CoPdSi2 (P21/m), 1 + 1 superlattice / MACE-MPA-0 (machine-learned potential) / elastic Debye temperature 440.0 K
Rh2SnSiS2 (P21), 2:2 superlattice / MACE-MPA-0 (machine-learned potential) / elastic Debye temperature 344.6 K
Mg2Zn2S2SeTe (Pmm2), 1:1 superlattice / PET-OMat-S (machine-learned potential) / elastic Debye temperature 267.8 K
ordered Hf0.5Ti0.5Cr2 (Pmma), 2:2 superlattice / r2SCAN meta-GGA / elastic Debye temperature 404.4 K